DFT results

compound, space group, theory, result
RhRu3Si4, Im-3m, r2SCAN meta-GGA, mass density 8.60 g/cm3; ΔE vs. competing phases 115 meV/atom; cohesive energy 5.97 eV/atom; DOS(EF) 0.42 per eV per atom
In4As3S, I-42m, r2SCAN+rVV10, mass density 5.19 g/cm3; ΔE vs. competing phases 111 meV/atom; cohesive energy 3.18 eV/atom; DOS(EF) 0.25 per eV per atom
MgHfB2O6, R-3, G₀W₀@r2SCAN, "minimum direct G0W0 band gap (r2SCAN starting point) 8.21 eV; ΔEg (direct minus fundamental, G0W0 from r²SCAN) 0.16 eV"
AgSrSi, P-6m2, DFT (PBEsol), bulk elastic modulus 50 GPa